Computed values

| Formula | System | Theory | Remark | Monolayer thickness d between the uppermost atoms of the uncoated substrate and of the molecules, neglecting H [Å] |
|---|---|---|---|---|
| bare (111)-oriented gold surface | ordered monolayer of the sulfonic acid C6H6O3S (R-SO3H → RSO3* + ½ H2, R = phenyl), 4.58 × 10¹⁴ molecules/cm², 2 per cell | rev-vdW-DF2 | this kind of calculation missed its lab check; without the herringbone reconstruction | 7.2 |